crystal & symmetry & case & theory & ionization energy [eV] \\
\hline
(11-20) LiVSe₂ surface & R3m & 6.7 Å film & HSE06 & 5.57 \\